glassy InGaZnO4, O atom (bonded to 1 Ga and 2 Zn; 3.58 Å from the defect) at interstitial H (charge -1; as a hydroxyl; nearest metals Zn at 2.4 Å, Ga at 2.5 Å, Ga at 2.7 Å, Zn at 2.9 Å and Zn at 2.9 Å) | HSE06 on r²SCAN geometries (remark: such values missed their lab check; a learned potential made the glass; it may ionize in a larger cell; metals trap two of the electrons, and in HSE06 such forms are almost never as stable as charge +1) | C_Q (e²qQ/h) of ¹⁷O: 5.07 MHz